Calculated properties

AlN, magnesium–scandium defect pair (MgAl–ScAl), charge 0, spin 1/2, about Cs symmetry, nucleus: Al with 4 N at 1.87 to 1.91 Å, 1.91 Å from the atom with the most spin, mean of 2 alike; HSE06 (remark: the isotropic part lacks core polarization); ²⁷Al isotropic hyperfine coupling constant: -25.6 MHz; ²⁷Al anisotropic hyperfine constant b (A∥ = a + 2b): 1.16 MHz
corundum (Al2O3), platinum at an interstitial site (Pt_i), charge -1, spin 1/2, about C1 symmetry, nucleus: Al with 4 O at 1.77 to 2.00 Å, 2.29 Å from the atom with the most spin; PBEsol on HSE06 geometries (remark: this charge is never the stable one; the isotropic part lacks core polarization); ²⁷Al isotropic hyperfine coupling constant: 106 MHz; ²⁷Al anisotropic hyperfine constant b (A∥ = a + 2b): 4.55 MHz